{"formula": "layered LiNiO2", "sg": "R-3m", "xc": "PBEsol", "average DOS within approximately ±0.2 eV of the Fermi level [states/eV per atom]": 0.591, "average electron speed at the Fermi level [10⁵ m/s]": 1.649, "degree of spin polarisation around EF [%]": 99.89, "largest on-site spin moment [μB]": 0.736}
{"formula": "Co5NbTi4", "sg": "P4/mmm", "case": "16 GPa", "xc": "PBEsol", "remark": "doubtful", "average DOS within approximately ±0.2 eV of the Fermi level [states/eV per atom]": 1.002, "largest on-site spin moment [μB]": 0.576}